CsCaMnCl5 (space group C2/c) | r2SCAN+U+rVV10 | saturation magnetisation μ_0M_s: 0.23 T
TiNbC (space group P3m1) | r²SCAN | net magnetic moment μ: 0.23 μB per atom
LiGdCl4 (space group I4_1/a) | r²SCAN | Gd NQCC (absolute value): 17.3 MHz | highest Gd NQR frequency: 8.65 MHz | principal component of the electric field gradient at the chlorine site: -6.24 ×10²¹ V/m² | Cl quadrupolar asymmetry parameter ηQ: 0.50 | Cl NQCC (absolute value): 12.3 MHz | highest Cl NQR frequency: 6.41 MHz
Sc2HfGaC (space group P4/mmm) | r²SCAN | n(Ga 4p) per atom summed over filled states: 2.8 | centre of gravity of the occupied Ga 4p states with respect to the Fermi energy: -2.06 eV | n(C 2p) per atom summed over filled states: 3.5 | centre of gravity of the occupied C 2p states with respect to the Fermi energy: -3.22 eV